Calculated properties

rev-vdW-DF2 gives the reaction SiBrCl3* → SiCl3* + Br* on Si-terminated ZrSi2(021) (axes c < a < b) (remark: DFT didn't follow the whole path) a silicon-bromine distance in the activated complex (bond being broken) of 2.31 Å, a modulus of the imaginary harmonic frequency of the transition structure on a rigid slab of 83 1/cm, a net Bader charge on the adsorbate in the activated complex of -0.19 e and a ZPVE correction to the forward barrier height of -0.02 eV.